## β-Si3N4(0001) termination carrying 6.0 NH2 + 6.0 NH per nm², Si atom (in C5H15N2Si; bonded to 2 N and C, and to N of the surface) of the adsorbed product of the step N-H* + SiMe2(NMe2)2 → N-SiMe(NMe2)2* + CH4, surface coverage 0.67 nm⁻²
r2SCAN+rVV10 results
remark: the product may have lower forms
silicon–nitrogen bond length: 1.74 Å
silicon–carbon bond length: 1.87 Å
adsorbate–surface Si–N bond length: 1.72 Å
height above the topmost non-hydrogen atom of the adsorbate-free surface: 1.7 Å